Within HSE06, interstitial oxygen near the interface between amorphous SiO₂ and amorphous InGaZnO₄ in model 2 (in amorphous InGaZnO₄, 4.0 Å from interface 2, coordinated by 2 In and 1 Zn in charge state +2 and by 2 In and 1 Zn in charge state -2) (remark: one site in one model; a metastable level; the glass itself may hold the carrier; the defect moves or rebonds away from this site; not converged with the cell's size; its depth differs with its charge; this method missed its lab check) is found to have a (0/-1) charge transition level above the VBM of amorphous InGaZnO₄ of 2.26 eV, a thermodynamic transition level (0/-1), energy below the conduction band minimum of amorphous InGaZnO₄ of 0.36 eV, a (0/-1) charge transition level above the VBM of amorphous SiO₂ of 3.00 eV and a thermodynamic transition level (0/-1), energy below the conduction band minimum of amorphous SiO₂ of 4.47 eV.